DFT results

According to SevenNet-0+D3(BJ) (machine-learned potential), Al3As2Sb (P3m1) (-1% biaxial strain in the (0001) plane) has an E(ε) − E(0) of 1.788 meV/atom and an average in-plane normal stress (+ tensile, − compressive) of -1.179 GPa.